Computed values

| formula | space group | case | functional | result |
|---|---|---|---|---|
| Rb2PuCl6 (10-10) surface | P-3m1 | 12.5 Å thick film | PBEsol+SOC | ionization potential 5.06 eV |
| Sc3Ru2PdIn3 (10-10) surface | P-62m | 6.6 Å thick film | r2SCAN+SOC | work function 3.67 eV |